With DFT-HSE06, we obtain for oxygen vacancy near the a-SiO₂/a-InGaZnO₄ interface (interface 2, depth 3.0 Å into a-SiO₂, 2 silicon neighbors) (remark: one site in one model; shallow levels aren't counted) a charge state stable throughout the band gap of amorphous InGaZnO₄ of 2 e.
Calculations on Ge on Ga's site near the interface of amorphous Al2O3 on amorphous InGaZnO4 (2.2 Å into the amorphous InGaZnO4 from interface 1) with DFT-r2SCAN (remark: one site in one model; shallow levels aren't counted) yield a charge state stable throughout the band gap of amorphous InGaZnO₄ of 1 e.
With DFT-r2SCAN, we obtain for H-decorated O vacancy near the interface of amorphous HfO₂ on amorphous InGaZnO₄ (distance from interface 1 into the amorphous InGaZnO₄: 1.0 Å) (remark: one site in one model; shallow levels aren't counted; the passivant doesn't stay bonded at the defect; includes a wider rearrangement of the stack) a charge state stable throughout the band gap of amorphous InGaZnO₄ of 3 e.